| formula | space group | case | method | result |
|---|---|---|---|---|
| AlBeInSe₄ | I4̄, no. 82 | - | r2SCAN | mean electronic relative permittivity 6.063; long-wavelength refractive index (mean over directions) 2.462 |
| Al₂GaN₄Y | Pmm2, no. 25 | - | r2SCANh | theoretical smallest direct gap 3.615 eV |
| CuSn2 | Fm-3m | - | r2SCAN+rVV10 | volume 21.8 Å³/atom |
| β-BeO | - | -2% biaxial strain parallel to (110) | PBEsol | energy relative to the unstrained cell 9.421 meV/atom; mean in-plane stress, positive in tension -10.21 GPa |
| AsN₂NbTa₂ | Amm2, no. 38 | - | HSE12s | lowest optical phonon at the zone centre (negative if imaginary) 162.4 cm⁻¹ |
| Al₂Ga₃P₂Sb₃ | R3m, no. 160 | - | HSE06 | theoretical smallest direct gap 0.779 eV |
| Cu₂InMnSe₄ | I4̄2m, no. 121 | - | r2SCAN | density of states within about 0.2 eV of the Fermi level 0.377 states/eV per atom; spin polarisation near the Fermi level 93.82 %; largest spin moment on one atom 4.234 μB |
| Be₄OSe₃ | P4̄3m, no. 215 | - | r2SCAN+D4 | volume 14.0 Å³/atom |
| Cu₄InSn | F4̄3m, no. 216 | - | SCAN | density of states within about 0.2 eV of the Fermi level 0.226 states/eV per atom |
| GdNiO₃ | R3̄c, no. 167 | - | PBEsol | bulk modulus 202 GPa |
| HfPd₂ | I4/mmm, no. 139 | - | WC | lowest optical phonon at the zone centre (negative if imaginary) 133.1 cm⁻¹ |
| Sc4AsSb2Bi | P2/m | - | PET-OMAD-S (machine-learned potential) | energy of formation -1.01 eV/atom |
| Sr4SbPBr2 | I-4m2 | - | optB88-vdW | bulk modulus 31 GPa |
| AgF₂ | P2₁/c, no. 14 | - | TASK | density of states within about 0.2 eV of the Fermi level 0.407 states/eV per atom |
| Co₂CuIn₆Pd₃ | R3̄, no. 148 | - | LDA | density of states within about 0.4 eV of the Fermi level 0.611 states/eV per atom |
| AgCoZr₄ | P4/mmm, no. 123 | - | EAM (force field) | bulk modulus 108 GPa |